Simulation summary

* the reaction Al(CH3)* + H* → Al* + CH4* on Ru(10-15): harmonic transition-state theory on r2SCAN+rVV10//rev-vdW-DF2 (remark: the same calculation in rev-vdW-DF2 missed its lab check on barriers) log10 of the forward rate coefficient in s⁻¹ per surface site at 200 °C, for unit coverages of the reactants -2.5, log10 of the forward rate coefficient in s⁻¹ per surface site at 300 °C, for unit coverages of the reactants 0.1, log10 of the forward rate coefficient in s⁻¹ per surface site at 400 °C, for unit coverages of the reactants 2.0, log₁₀(k_−1/s⁻¹), reverse step, per site with θ = 1 for each reacting adsorbate, T = 300 °C 2.2
* ZnF* → Zn* + F* on Mo(110): harmonic transition-state theory on RPBE//rev-vdW-DF2 (remark: the saddle is mainly another motion than the bond's breaking) 200 °C forward rate constant, log10(k/s⁻¹) 11.9, 300 °C forward rate constant, log10(k/s⁻¹) 12.0, 400 °C forward rate constant, log10(k/s⁻¹) 12.0, log₁₀(k_−1/s⁻¹), reverse step, per site with θ = 1 for each reacting adsorbate, T = 300 °C 10.0
* dissociation of adsorbed CH2COH into adsorbed CHCOH and H on Rh(111): harmonic transition-state theory on r2SCAN+rVV10//rev-vdW-DF2 (remark: the same calculation in rev-vdW-DF2 missed its lab check on barriers; the slab's lower magnetic state isn't used) 200 °C forward rate constant, log10(k/s⁻¹) 12.1, 300 °C forward rate constant, log10(k/s⁻¹) 12.3, 400 °C forward rate constant, log10(k/s⁻¹) 12.4, log₁₀(k_−1/s⁻¹), reverse step, per site with θ = 1 for each reacting adsorbate, T = 300 °C 6.9